Calculated properties

V$_{3}$RuTe$_{6}$ (space group R-3, no. 148) was studied in r2SCAN (remark: not the ground state; doubtful: the cell and its end members may not have kept one structure), where its enthalpy of mixing ΔH$_{mix}$ from the R-3 end members Ru$_{2}$Te$_{3}$ and V$_{2}$Te$_{3}$ equals 22.91 meV atom⁻¹.